formula  symmetry  system  theory  result
MgCdZn4Se2Te4  C222  +1.2% shear strain between [100] and [010]  DFT (LDA)  strain energy 0.388 meV per atom; shear stress τ 0.318 GPa
BaZnOSe  P3m1, no. 156  -  mTASK  computed smallest valence-to-conduction band gap at the same k-point 3.567 eV
SrIr2B2N  I4/mmm  at 5 GPa  DFT-PBEsol  density of states within about 0.2 eV of the Fermi energy 0.297 states/eV per atom
Ti<sub>2</sub>CuGe  P4/mmm, no. 123  at the lattice parameters of Ti<sub>2</sub>CuSn  r²SCAN+SOC  density of states within about 0.2 eV of the Fermi energy 0.946 states/eV per atom
AlGa<sub>3</sub>P<sub>4</sub>  P3m1, no. 156  +3.6% shear, axes [0001] and [1-100]  DFT-PBEsol  frequency of the lowest Γ-point optical mode (negative values denote imaginary frequencies) 61.64 1/cm
Sr8RuIr3  Pm-3m  +2% uniaxial strain along [111]  SevenNet-0 (machine-learned potential)  volume per atom 32.9 Å^3/atom
CaPtLi<sub>2</sub>  P4/mmm, no. 123  -  rev-vdW-DF2  density of states within about 0.2 eV of the Fermi energy 0.325 states/eV per atom
HgZn<sub>4</sub>Te<sub>3</sub>S<sub>2</sub>  P1, no. 1  -  PET-OMAD-S (machine-learned potential)  formation energy per atom -0.46 eV/atom